First-principles data

[PBE] Sn2NiAg (10-10) surface in P-3m1, 14.3 Å film (remark: doubtful: the k-mesh, or the interpolation on it, may be too coarse): density of states within about 0.2 eV of the Fermi level = 0.558 states/eV per atom
[PBE] NiIrSi2 in Pmm2: density of states within about 0.4 eV of the Fermi level = 0.313 states/eV per atom